Simulation summary

| Formula | System | Theory | Remark | Result |
|---|---|---|---|---|
| amorphous Al2O3 film surface with an areal OH density of 7.2/nm² | MoCl5 adsorbed on a full inhibitor layer of acetylacetone (enol) (bound by Hacac + OH* → C5H7O2* + H2O; 3.6 per nm²), simulation cell cross-section 1.11 nm² | r2SCAN+rVV10 | one patch of a glass that a learned potential made; the adsorbed precursor is ionized, so this holds only at about one per cell; the slab has a lower form | closest Cl···H contact, Cl of the molecule to H of an inhibitor 2.47 Å; z-position of the precursor Mo relative to the top heavy atom of the undisturbed layer 1.7 Å; Bader charge of the adsorbate -0.45 e |
| Mo (110), bare | MoOCl4 adsorbed on a full inhibitor layer of 3-hexyne (bound by hexyne → C6H9* + ½ H2; 3.3 per nm²), simulation cell cross-section 1.54 nm² | r2SCAN+rVV10 | the adsorbed precursor is ionized, so this holds only at about one per cell | closest Cl···H contact, Cl of the molecule to H of an inhibitor 2.63 Å; z-position of the precursor Mo relative to the top heavy atom of the undisturbed layer 2.6 Å; Bader charge of the adsorbate -0.85 e |
| clean (100) surface of TiN | MoCl5 adsorbed on a full inhibitor layer of butylamine (bound by BuNH2 → C4H10N* + ½ H2; 5.6 per nm²), simulation cell cross-section 1.78 nm² | r2SCAN+rVV10 | the adsorbed precursor is ionized, so this holds only at about one per cell | closest Cl···H contact, Cl of the molecule to H of an inhibitor 2.60 Å; z-position of the precursor Mo relative to the top heavy atom of the undisturbed layer 2.3 Å; Bader charge of the adsorbate -0.76 e |
| Ru (0001), bare | MoCl5 adsorbed on a full inhibitor layer of butanethiol (bound by BuSH → C4H9S* + ½ H2; 5.7 per nm²), simulation cell cross-section 1.57 nm² | r2SCAN+rVV10 | the adsorbed precursor is ionized, so this holds only at about one per cell | closest Cl···H contact, Cl of the molecule to H of an inhibitor 2.72 Å; z-position of the precursor Mo relative to the top heavy atom of the undisturbed layer 2.6 Å; Bader charge of the adsorbate -0.69 e |
| bare W(110) | MoCl5 adsorbed on a full inhibitor layer of iodoethane (bound by EtI → C2H4* + I* + ½ H2; 2.7 per nm²), 1.48 nm² cell | r2SCAN+rVV10 | it binds more strongly between the inhibitors; the adsorbed precursor is ionized, so this holds only at about one per cell | closest Cl···H contact, Cl of the molecule to H of an inhibitor 2.50 Å; z-position of the precursor Mo relative to the top heavy atom of the undisturbed layer 2.7 Å; Bader charge of the adsorbate -0.84 e |
| amorphous HfO2 film surface with an areal OH density of 6.7/nm² | HfCl4 adsorbed on a full inhibitor layer of butylphosphonic acid (bound by BuPO3H2 + OH* → PC4H10O3* + H2O; 3.3 per nm²), simulation cell cross-section 1.19 nm² | r2SCAN+rVV10 | it binds more strongly between the inhibitors; one patch of a glass that a learned potential made | closest Cl···H contact, Cl of the molecule to H of an inhibitor 1.97 Å; closest Hf···O contact, Hf of the molecule to O of an inhibitor 2.03 Å; z-position of the precursor Hf relative to the top heavy atom of the undisturbed layer -1.0 Å; Bader charge of the adsorbate -0.07 e |
| non-crystalline RuO2 skin on Ru(0001) carrying 3.8 OH groups per nm² (native oxide of ruthenium, modelled) | MoCl5 adsorbed on a full inhibitor layer of (dimethylamino)trimethylsilane (bound by SiMe3(NMe2) + H* → SiC3H9* + C2H7N; 2.5 per nm²), simulation cell cross-section 1.57 nm² | r2SCAN+rVV10 | one patch of a glass that a learned potential made | closest Cl···H contact, Cl of the molecule to H of an inhibitor 2.85 Å; z-position of the precursor Mo relative to the top heavy atom of the undisturbed layer 1.9 Å; Bader charge of the adsorbate -0.33 e |
| Co native oxide surface model: wurtzite CoO(0001), 5.7 OH/nm², all bridging | MoCl5 adsorbed on a full inhibitor layer of butanethiol (bound by BuSH + OH* → C4H9S* + H2O; 5.7 per nm²), less one molecule per cell,, simulation cell cross-section 1.40 nm² | r2SCAN+rVV10 | it binds more strongly between the inhibitors; its electronic state is in doubt; the adsorbed precursor has a lower state, perhaps behind a barrier; the adsorbed precursor is ionized, so this holds only at about one per cell | closest Cl···H contact, Cl of the molecule to H of an inhibitor 2.63 Å; z-position of the precursor Mo relative to the top heavy atom of the undisturbed layer 0.7 Å; Bader charge of the adsorbate -0.57 e |
| amorphous SiO2 film surface with an areal OH density of 4.1/nm² | dichlorobis(cyclopentadienyl)hafnium adsorbed on a full inhibitor layer of (dimethylamino)trimethylsilane (bound by SiMe3(NMe2) + H* → SiC3H9* + C2H7N; 2.8 per nm²), simulation cell cross-section 1.45 nm² | r2SCAN+rVV10 | one patch of a glass that a learned potential made; the slab has a lower form | closest Cl···H contact, Cl of the molecule to H of an inhibitor 2.82 Å; z-position of the precursor Hf relative to the top heavy atom of the undisturbed layer 2.1 Å; Bader charge of the adsorbate 0.01 e |
| amorphous Ta2O5 film surface with an areal OH density of 4.7/nm² | MoCl5 adsorbed on a full inhibitor layer of (dimethylamino)trimethylsilane (bound by SiMe3(NMe2) + H* → SiC3H9* + C2H7N; 3.9 per nm²), simulation cell cross-section 1.27 nm² | r2SCAN+rVV10 | one patch of a glass that a learned potential made; the slab has a lower form | closest Cl···H contact, Cl of the molecule to H of an inhibitor 2.81 Å; z-position of the precursor Mo relative to the top heavy atom of the undisturbed layer 1.4 Å; Bader charge of the adsorbate -0.02 e |
| Co (0001), bare | MoCl5 adsorbed on a full inhibitor layer of acetic acid (bound by AcOH → C2H3O2* + ½ H2; 6.8 per nm²), less one molecule per cell,, simulation cell cross-section 1.47 nm² | r2SCAN+rVV10 | it binds more strongly between the inhibitors; the adsorbed precursor is ionized, so this holds only at about one per cell | closest Cl···H contact, Cl of the molecule to H of an inhibitor 2.49 Å; z-position of the precursor Mo relative to the top heavy atom of the undisturbed layer 2.2 Å; Bader charge of the adsorbate -0.82 e |
| amorphous WO3 with 4.1 OH per nm² (a model of tungsten's native oxide) | MoCl5 adsorbed on a full inhibitor layer of bis(dimethylamino)dimethylsilane (bound by SiMe2(NMe2)2 + 2 H* → SiC4H13N* + C2H7N; 2.0 per nm²), less one molecule per cell,, 1.46 nm² cell | r2SCAN+rVV10 | one patch of a glass that a learned potential made | closest Cl···H contact, Cl of the molecule to H of an inhibitor 2.57 Å; d(Cl_ads–W_surf), shortest 2.87 Å; d(Mo_ads–O_surf), shortest 1.83 Å; z-position of the precursor Mo relative to the top heavy atom of the undisturbed layer -0.8 Å; Bader charge of the adsorbate -0.44 e |